Computed values

* sphalerite-type cadmium telluride, pair made of a vacancy on the cadmium sublattice and a sodium substitutional on cadmium, charge -1: DFT-r2SCAN (remark: such values missed their lab check, which had only other elements) initial-state Cd 3d binding-energy shift from the perfect crystal (mean over 2 atoms 5.8 Å from the defect's centre) -0.36 eV, initial-state Cd 3d binding-energy shift from the perfect crystal (mean over 2 atoms 6.2 Å from the defect's centre) -0.37 eV, initial-state Cd 3d binding-energy shift from the perfect crystal (one atom 6.8 Å from the defect's centre) -0.38 eV, initial-state Cd 3d binding-energy shift from the perfect crystal (one atom 7.4 Å from the defect's centre) 0.29 eV